Computed values

At the SevenNet-l3i5 (machine-learned potential) level, HfPb2Si3N8 (No. 6) (remark: doubtful: the cell and its end members may not have kept one structure) shows a formation energy referenced to the P-6 phases of Pb3Si3N8 and Hf3Si3N8 of -8.468 meV per atom.